Hf4 Ni3 Rh1 (No. 25)
functional: r²SCAN
r.m.s. velocity on the Fermi surface: 3.38 10⁵ m/s
intraband plasma frequency for a-axis polarisation: 3.49 eV
plasma energy along the b direction: 3.56 eV
c-axis plasma frequency: 3.34 eV

Sb1 Te5 (No. 10)
functional: r²SCAN
r.m.s. velocity on the Fermi surface: 11.15 10⁵ m/s
intraband plasma frequency for a-axis polarisation: 6.95 eV
plasma energy along the b direction: 7.46 eV
c-axis plasma frequency: 4.38 eV
average plasma frequency parallel to the layers calculated with r2SCAN: 6.12 eV

Au1 Be3 Ir2 (No. 123)
functional: r²SCAN
r.m.s. velocity on the Fermi surface: 10.77 10⁵ m/s
intraband plasma frequency for a-axis polarisation: 7.24 eV
plasma energy along the b direction: 7.24 eV
c-axis plasma frequency: 5.39 eV

N4 Sc1 Zr4 (No. 87)
functional: r²SCAN
r.m.s. velocity on the Fermi surface: 4.71 10⁵ m/s
intraband plasma frequency for a-axis polarisation: 3.64 eV
plasma energy along the b direction: 3.64 eV
c-axis plasma frequency: 4.82 eV

In1 N1 Sc2 (No. 194)
functional: r²SCAN
r.m.s. velocity on the Fermi surface: 4.63 10⁵ m/s
intraband plasma frequency for a-axis polarisation: 5.01 eV
plasma energy along the b direction: 5.01 eV
c-axis plasma frequency: 1.88 eV

In1 Sn3 Y2 (No. 65)
functional: r²SCAN
r.m.s. velocity on the Fermi surface: 7.77 10⁵ m/s
intraband plasma frequency for a-axis polarisation: 4.65 eV
plasma energy along the b direction: 5.64 eV
c-axis plasma frequency: 4.91 eV

Ti2GaSi3 (Amm2)
functional: r²SCAN
r.m.s. velocity on the Fermi surface: 4.59 10⁵ m/s
intraband plasma frequency for a-axis polarisation: 3.00 eV
plasma energy along the b direction: 4.52 eV
c-axis plasma frequency: 2.70 eV

In2 N1 Sr4 (No. 141)
functional: r²SCAN
r.m.s. velocity on the Fermi surface: 3.22 10⁵ m/s
intraband plasma frequency for a-axis polarisation: 2.39 eV
plasma energy along the b direction: 2.39 eV
c-axis plasma frequency: 1.07 eV